DFT results

r2SCAN gives orthorhombic Lu2AlGaB8 (No. 38) a mean distance from Ga to its 11 nearest neighbours of 2.375 Å.